When initially adsorbate-free monoclinic HfO2(001) (restructured, HBr uptake of 5.7 molecules nm⁻²) (surface area of 1.05 nm² per cell) is calculated with r2SCAN+rVV10 (remark: a rebuilt layer, which a real surface needn't reach), the mean net atomic charge (Bader) before modification, surface O that gains 1 added H neighbors is -1.29 e, the mean Bader charge of surface O bonded to 1 added H, after modification is -1.31 e, the initial mean bond distance to back-bonded Hf neighbours, intact bonds, for surface O that takes up 1 added H is 1.993 Å and the mean O–Hf back-bond length after modification, intact back bonds of surface O bonded to 1 added H is 2.116 Å.